Simulation summary

ScZrFeGe₂ (space group C2/m) by HSE03 => V/N 17 Å³/atom